Computed values

r2SCAN with HSE06 band edges predicts that Br substituting for Te in marcasite-type RuTe2 (Pnnm) has an unpaired electron count at charge +1 of 0.00, an unpaired electron count at charge 0 of 1 and an unpaired electron count at charge -1 of 0.00.

r2SCAN with HSE06 band edges gives B vacancy in BaBi2B4O10 (P21/c) (site 4e at 0.2 0.13 0.66) (remark: further charges may be stable) an unpaired electron count at charge +3 of 0.00, an unpaired electron count at charge +2 of 1, an unpaired electron count at charge +1 of 0.00, an unpaired electron count at charge -1 of 0.00 and an unpaired electron count at charge -3 of 0.00.

r2SCAN with HSE06 band edges gives Mg substituting for La in La2Si2O7 (C2/m) (remark: further charges may be stable) an unpaired electron count at charge 0 of 1 and an unpaired electron count at charge -1 of 0.00.

r2SCAN+rVV10 with HSE06 band edges gives antisite Cu on the La sublattice in La3CuSiSe7 (P63) (remark: further charges may be stable) an unpaired electron count at charge 0 of 0.00, an unpaired electron count at charge -1 of 1 and an unpaired electron count at charge -2 of 0.00.

r2SCAN with HSE06 band edges predicts that Zr substituting for Y in YAlO3 (Pnma) has an unpaired electron count at charge +1 of 0.00, an unpaired electron count at charge 0 of 1, an unpaired electron count at charge -1 of 2 and an unpaired electron count at charge -2 of 3.

r2SCAN with HSE06 band edges predicts that Ca on La's site in La3MgAlS7 (P63) has an unpaired electron count at charge +1 of 0.00, an unpaired electron count at charge 0 of 1 and an unpaired electron count at charge -1 of 0.00.

r2SCAN with HSE06 band edges predicts that F substituting for O in BiSnSbO6 (P-31c) has an unpaired electron count at charge +1 of 0.00, an unpaired electron count at charge 0 of 1 and an unpaired electron count at charge -1 of 0.00.

r2SCAN with HSE06 band edges gives Mg substituting for Sc in KSc2F7 (Cmmm) (remark: further charges may be stable) an unpaired electron count at charge 0 of 1 and an unpaired electron count at charge -1 of 0.00.

r2SCAN with HSE06 band edges gives Co on In's site in wolframite-type InVO4 (P2/c) (remark: further charges may be stable) an unpaired electron count at charge +3 of 3, an unpaired electron count at charge +1 of 5, an unpaired electron count at charge 0 of 4 and an unpaired electron count at charge -1 of 3.

r2SCAN with HSE06 band edges gives Mo on V's site in V2WO8 (Cm) (site 2a at 0.38 0 0.21) (remark: further charges may be stable; Its formation energy is below zero at every Fermi level, so either the crystal takes up this defect in bulk, or a competing phase that would limit it isn't listed) an unpaired electron count at charge +1 of 0.00 and an unpaired electron count at charge 0 of 1.

r2SCAN with HSE06 band edges gives Mg substituting for In in InTa(PO4)2(SO4) (Cc) (remark: further charges may be stable) an unpaired electron count at charge 0 of 1 and an unpaired electron count at charge -1 of 0.00.

r2SCAN with HSE06 band edges predicts that Mn on Al's site in Al2Se3 (Cc) (site 4a at 0 0.07 0) has an unpaired electron count at charge +1 of 3, an unpaired electron count at charge 0 of 4 and an unpaired electron count at charge -1 of 5.

r2SCAN with HSE06 band edges gives O on As's site in MgAs4 (P41212) (site 8b at 0.02 0.9 0.13) an unpaired electron count at charge +1 of 0.00, an unpaired electron count at charge 0 of 1 and an unpaired electron count at charge -1 of 0.00.

r2SCAN with HSE06 band edges predicts that interstitial Mo in La2MoO6 (I41/acd) has an unpaired electron count at charge +6 of 0.00, an unpaired electron count at charge +4 of 2, an unpaired electron count at charge +3 of 1, an unpaired electron count at charge +2 of 0.00, an unpaired electron count at charge +1 of 1 and an unpaired electron count at charge 0 of 0.00.

r2SCAN with HSE06 band edges predicts that Ge on P's site in HgP2 (P43212) (site 8b at 0.19 0.71 0.43) has an unpaired electron count at charge 0 of 1 and an unpaired electron count at charge -1 of 0.00.

r2SCAN with HSE06 band edges predicts that Ta substituting for Ga in wurtzite GaN (P63mc) (remark: further charges may be stable) has an unpaired electron count at charge +2 of 0.00 and an unpaired electron count at charge +1 of 1.

r2SCAN with HSE06 band edges predicts that the F vacancy in CsBF4 (Pnma) (site 4c at 0.4 0.25 0.84) has an unpaired electron count at charge +1 of 0.00, an unpaired electron count at charge 0 of 1 and an unpaired electron count at charge -1 of 0.00.

r2SCAN+rVV10 with HSE06 band edges gives the Sb vacancy in Cd2Sn2SbP3 (C2) (remark: further charges may be stable) an unpaired electron count at charge 0 of 1 and an unpaired electron count at charge -1 of 0.00.

r2SCAN with HSE06 band edges gives Cr substituting for Ta in Sr2GaTaO6 (I4/m) an unpaired electron count at charge +1 of 0.00, an unpaired electron count at charge 0 of 1, an unpaired electron count at charge -1 of 2 and an unpaired electron count at charge -2 of 3.

r2SCAN with HSE06 band edges gives interstitial O in AgCuGa2O4 (P-6m2) an unpaired electron count at charge +1 of 1 and an unpaired electron count at charge 0 of 2.

r2SCAN+rVV10 with HSE06 band edges predicts that interstitial Sb in GaAlSb2 (P-4m2) (remark: further charges may be stable) has an unpaired electron count at charge 0 of 1 and an unpaired electron count at charge -1 of 0.00.

r2SCAN with HSE06 band edges predicts that the H vacancy in KGeH3 (P21/m) (site 2e at 0.72 0.25 0.84) (remark: From another starting structure this defect rearranged the whole cell, so a lower form exists, its energies are upper limits, and its levels may be wrong) has an unpaired electron count at charge +1 of 0.00, an unpaired electron count at charge 0 of 1 and an unpaired electron count at charge -1 of 0.00.

r2SCAN+rVV10 with HSE06 band edges gives O on S's site in TlSbP2S6 (P21) (site 2a at 0.33 0.42 0.0) (remark: further charges may be stable) an unpaired electron count at charge +1 of 1 and an unpaired electron count at charge 0 of 0.00.

r2SCAN with HSE06 band edges gives Fe substituting for Mg in wolframite-type MgWO4 (remark: further charges may be stable) an unpaired electron count at charge +3 of 3, an unpaired electron count at charge +2 of 4, an unpaired electron count at charge +1 of 5 and an unpaired electron count at charge 0 of 4.